Simulation summary

crystal, symmetry, system, functional, interatomic distance of the most elongated Ga-As neighbor pair at 0% strain in tension [Å], interatomic distance of the most elongated Ga-As neighbor pair at 1% strain in tension [Å], interatomic distance of the most elongated Ga-As neighbor pair at 2.5% strain in tension [Å], interatomic distance of the most elongated Ga-As neighbor pair at 5% strain in tension [Å], interatomic distance of the most elongated Ga-As neighbor pair at 7.5% strain in tension [Å], interatomic distance of the most elongated Ga-As neighbor pair at 10% strain in tension [Å]
GaAs, #216, "ordered alloy formed by replacing 1 out of every 8 Ga atoms with Sc, Ga7ScAs8 (F-43m), uncharged cell, stretched in the [111] direction with all other strains free to relax", r²SCAN, 2.488, 2.505, 2.534, 2.587, 2.652, 2.729